crystal  system  functional  remark  result
near-interface Si dangling bond backed by three N, Si3N4 on the polar faces of Al0.25Ga0.75N  5.1 Å into the amorphous Si3N4 from interface 2, the N face, (000-1), of Al0.25Ga0.75N against Si3N4, total charge 0, reaction: Si• + HF → Si-F + H  DFT-HSE06  one path at one site in one model; a higher saddle may be missing; more than one step, with one saddle converged; not checked against measurements  energy of the transition state relative to the neutral dangling bond alone and HF in the gas 0.30 eV
SiO2 on (110)-oriented Si  Si dangling bond (backed by three Si, a centre of the Pb family) near the interface, 0.7 Å into the Si from interface 2, total charge 0, reaction: Si• + HF → Si-F + H  DFT-r2SCAN  one path at one site in one model; the released atom ends up bonded, not free; an end point may not be fully relaxed; more than one step, with one saddle converged; not checked against measurements  energy of the transition state relative to the neutral dangling bond alone and HF in the gas 0.95 eV
In DB (neighbors: 2 P, 1 O) near the Al2O3/InP(001) interface (In-terminated InP)  0.4 Å into the InP from interface 2, the lower cation-terminated (001) face of InP against Al2O3, total charge 0, reaction: among the atoms of In• + HF, a step that breaks In-O, In-O, Al-O and O-H and forms In-O, In-O, In-O and O-H  DFT-r2SCAN  one path at one site in one model; a more direct path may be much lower; not checked against measurements  energy of the transition state relative to the neutral dangling bond alone and HF in the gas 0.31 eV
Si DB (back bonds: 2 Ge, 1 Si) near the HfO2/SiO2/Si0.75Ge0.25(001) interface (Si0.75Ge0.25 pseudomorphic to Si)  0.6 Å into the Si0.75Ge0.25 from interface 4, the lower (001) face of Si0.75Ge0.25 against SiO2, total charge 0, reaction: Si• + HF → Si-F + H  LC-ωPBE  one path at one site in one model; a route with other bond changes is lower; the released atom ends up bonded, not free; not checked against measurements  energy of the transition state relative to the neutral dangling bond alone and HF in the gas 1.85 eV
Ge dangling bond with three Ge back-bonds in the near-interface region of Ge(001) covered by GeO2  1.5 Å into the Ge from interface 2, total charge 0, reaction: Ge• + HF → Ge-F + H  LC-ωPBE  one path at one site in one model; the released atom ends up bonded, not free; more than one step, with one saddle converged; not checked against measurements  energy of the transition state relative to the neutral dangling bond alone and HF in the gas 1.19 eV
Si dangling bond with three Si back-bonds in the near-interface region of Si(001) covered by HfO2  0.6 Å into the Si from interface 1, the upper (001) face of Si against HfO2, total charge 0, reaction: among the atoms of Si• + HF, a step that breaks Si-Si, Hf-F and O-H and forms Si-F, Si-H and O-Hf  r²SCAN+rVV10  one path at one site in one model; a more direct path may be much lower; an end point may not be fully relaxed; more than one step, with one saddle converged; not checked against measurements  energy of the transition state relative to the neutral dangling bond alone and HF in the gas 0.27 eV
Si dangling bond with three Si back-bonds in the near-interface region of Si(001) covered by HfSiO4  0.6 Å into the Si from interface 1, the upper (001) face of Si against HfSiO4, total charge 0, reaction: Si• + HF → Si-F + H  DFT-HSE06  one path at one site in one model; the released atom ends up bonded, not free; more than one step, with one saddle converged; not checked against measurements  energy of the transition state relative to the neutral dangling bond alone and HF in the gas 0.95 eV
near-interface Ga dangling bond backed by three N, SiO2 on the polar faces of GaN  0.7 Å into the GaN from interface 1, the Ga face, (0001), of GaN against SiO2, total charge 0, reaction: among the atoms of Ga• + HF, a step that breaks N-Ga, Ga-F and O-H and forms Ga-H, Ga-F and Ga-O  HISS  one path at one site in one model; a more direct path may be much lower; more than one step, with one saddle converged; not checked against measurements  energy of the transition state relative to the neutral dangling bond alone and HF in the gas 0.67 eV
a Si dangling bond (backed by three Si) near the interface of Al2O3 on Si(001)  0.5 Å into the Si from interface 2, the lower (001) face of Si against Al2O3, total charge 0, reaction: Si• + HF → Si-F + H  LC-ωPBE  one path at one site in one model; the released atom ends up bonded, not free; an end point may not be fully relaxed; more than one step, with one saddle converged; not checked against measurements  energy of the transition state relative to the neutral dangling bond alone and HF in the gas 0.56 eV
a Ga dangling bond (backed by two As and one O) near the interface of Al2O3 on cation-terminated In0.5Ga0.5As(001)  0.5 Å into the In0.5Ga0.5As from interface 2, the lower cation-terminated (001) face of In0.5Ga0.5As against Al2O3, total charge 0, reaction: among the atoms of Ga• + HF, a step that breaks In-As, In-F, Al-O and O-H and forms Ga-F, In-H and Al-F  DFT-r2SCAN  one path at one site in one model; a more direct path may be much lower; not checked against measurements  energy of the transition state relative to the neutral dangling bond alone and HF in the gas 0.08 eV
In DB (neighbors: 2 As, 1 O) near the HfO2/InAs(001) interface (In-terminated InAs)  0.3 Å into the InAs from interface 1, the upper cation-terminated (001) face of InAs against HfO2, total charge 0, reaction: In• + HF → In-F + H  HISS  one path at one site in one model; the released atom ends up bonded, not free; not checked against measurements  energy of the transition state relative to the neutral dangling bond alone and HF in the gas 0.46 eV; energy of the final state relative to the neutral dangling bond alone and HF in the gas -0.48 eV; reaction energy from separated reactants to separated products 0.86 eV
an As dangling bond (backed by two Ga) near the interface of Al2O3 on As-terminated GaAs(001)  0.7 Å into the GaAs from interface 1, the upper As-terminated (001) face of GaAs against Al2O3, total charge 0, reaction: among the atoms of As• + HF, a step that breaks As-As, O-Al and F-H and forms As-H, As-As and Al-F  RPBE  one path at one site in one model; a more direct path may be much lower; may include a change elsewhere in the stack; not checked against measurements  energy of the transition state relative to the neutral dangling bond alone and HF in the gas 0.55 eV
near-interface Ga dangling bond backed by three N, SiO2 on the polar faces of Al0.25Ga0.75N  0.6 Å into the Al0.25Ga0.75N from interface 1, the metal face, (0001), of Al0.25Ga0.75N against SiO2, total charge 0, reaction: among the atoms of Ga• + HF, a step that breaks O-H and forms O-H  DFT-r2SCAN  one path at one site in one model; a more direct path may be much lower; more than one step, with one saddle converged; not checked against measurements  energy of the transition state relative to the neutral dangling bond alone and HF in the gas -0.01 eV
Ga DB backed by three N atoms near the GaN(0001)/Al2SiO5 interface  0.9 Å into the GaN from interface 1, the Ga face, (0001), of GaN against Al2SiO5, total charge 0, reaction: Ga• + HF → Ga-F + H  DFT-r2SCAN  one path at one site in one model; not checked against measurements  energy of the transition state relative to the neutral dangling bond alone and HF in the gas 1.16 eV; energy of the final state relative to the neutral dangling bond alone and HF in the gas 0.49 eV; reaction energy from separated reactants to separated products 0.45 eV
a Si dangling bond (backed by three Si) near the interface of Si2N2O on Si(001)  1.0 Å into the Si from interface 2, total charge 0, reaction: Si• + HF → Si-F + H  DFT-HSE06  one path at one site in one model; a route with other bond changes is lower; the released atom ends up bonded, not free; an end point may not be fully relaxed; not checked against measurements  energy of the transition state relative to the neutral dangling bond alone and HF in the gas 1.56 eV
Si4O5N2 on (001)-oriented Si  Si dangling bond (backed by three Si, a centre of the Pb family) near the interface, 0.9 Å into the Si from interface 1, total charge 0, reaction: Si• + HF → Si-F + H  HISS  one path at one site in one model; a route with other bond changes is lower; the released atom ends up bonded, not free; an end point may not be fully relaxed; more than one step, with one saddle converged; not checked against measurements  energy of the transition state relative to the neutral dangling bond alone and HF in the gas 1.61 eV